Simulation summary

transfer of (CH3)3CN from adsorbed Ta((CH3)3CN)(NH) onto the N-terminated ε-TaN(10-11) surface to leave adsorbed Ta(NH) by rev-vdW-DF2 (remark: the saddle has no imaginary mode on a rigid slab) => Ta-N bond length in the transition state (breaking bond) 3.05 angstrom, net adsorbate charge at the transition state from Bader analysis -0.26 e, zero-point vibrational energy correction to the forward reaction barrier -0.02 eV